{"formula": "Cd4SSeTe2", "sg": "Pm", "xc": "PBE+D3(BJ)", "remark": "doubtful: it includes the strain energy of another functional's geometry", "formation energy from the elements [eV/atom]": -0.4}
{"formula": "Ta2V2CN3", "sg": "P3m1", "xc": "MACE-MPA-0 (machine-learned potential)", "average volume per atom [Å³/atom]": 10}